## clean (0001) surface of ruthenium, reaction [C7H7N]H* + Hf(NMe2)4 → [C7H7N]Hf(NMe2)3* + HNMe2 (Hf(NMe2)4 = tetrakis(dimethylamido)hafnium) at a full inhibitor layer of p-toluidine (bound by toluidine → C7H8N* + ½ H2; 1.9 per nm²), 1.57 nm² cell
r²SCAN+rVV10 results
Bader atomic charge of the H atom taking part in the reaction, at the transition state: 0.50 e
Bader atomic charge of the Hf atom taking part in the reaction, at the transition state: 2.38 e